DFT-r2SCAN run on tetragonal Al7Cu (P4/mmm), neutral Cu on the Al site (site 4 of 4), 32-atom host supercell, Al-rich regime (remark: doubtful) finished: formation energy = -0.2 eV
DFT-r2SCAN run on trigonal TaWVC3 (P3m1) finished: near-Fermi-level density of states (DOS, window half-width ≈ 0.4 eV) = 0.477 states/eV per atom
r2SCAN+D4 run on tetragonal LaBaTe2 (P4/mmm), neutral La vacancy, pure-element reservoirs, 32-atom supercell finished: formation energy = 1.6 eV
DFT-HSE06 run on orthorhombic AgScSe2 (P2_12_12_1), (001) facet, 19.6 Å thin film finished: electron affinity (EA) = 4.5 eV
DFT (LDA) run on monoclinic PbSn2GeSeTe3 (Pm) finished: theoretical band gap Eg = 0.2 eV
DFT-PBEsol run on KMnSbI6 (P312) finished: lowest Γ-point phonon frequency excluding acoustic modes (imaginary reported as negative) = 19.88 cm⁻¹
DFT-r2SCAN run on zinc blende magnesium telluride, Sn atom occupying a Te lattice site, 1-in-27 replacement finished: M_tot per cell = 2 μ_B, highest spin magnetic moment among all atomic sites = 0.611 μ_B
DFT-HSE06 run on RaAgPoF (P4/nmm), (100) surface, 9.4 Å film finished: electron affinity (EA) = 2.6 eV